Simulation summary

Within DFT (PBEsol), hexagonal Co (cobalt) [P63/mmc, No. 194] (under uniaxial tension along [10-11], all other stress components relaxed) (remark: not checked against measurements) is found to have a nominal tensile strain at the stress maximum of 7.5 %.
cubic ZrN (zirconium mononitride) [Fm-3m, No. 225] (under uniaxial tension along [221], all other stress components relaxed) was studied in DFT (PBEsol) (remark: not checked against measurements), where its nominal tensile strain at the stress maximum equals 32.5 %.
tetragonal NbAl3 (niobium trialuminide) [I4/mmm, No. 139] (D0₂₂, ideal tension in [001], relaxed transverse and shear stresses) was studied in RPBE (remark: not checked against measurements; in r2SCAN an instability sets in before the peak), where its nominal tensile strain at the stress maximum equals 25 %.
Within DFT (PBEsol), hexagonal CdS (cadmium sulphide) [P63mc, No. 186] (hexagonal wurtzite, tensile loading parallel to [10-10], cell otherwise free to deform) (remark: not checked against measurements; the crystal gives way abruptly) is found to have a nominal tensile strain at the stress maximum of 20.6 %.
Ni2Si [Pnma] (Co2Si-type structure, axes b < a < c, in tension along [001], other stresses relaxed) was studied in RPBE (remark: not checked against measurements), where its nominal tensile strain at the stress maximum equals 20 %.
CdSe [P63mc] (wurtzite structure, in tension along [0001], other stresses relaxed) was studied in r2SCAN meta-GGA (remark: not checked against measurements), where its nominal tensile strain at the stress maximum equals 16.5 %.